Simulation summary

Formula; Symmetry; Functional; Remark; Mixing energy relative to Ba₂AgB₂S₆ and Sr₂AgB₂S₆ in the C2/m structure [meV per atom]
monoclinic BaSrAgB₂S₆; Cm; LDA; doubtful: it includes the strain energy of another functional's geometry; 2.108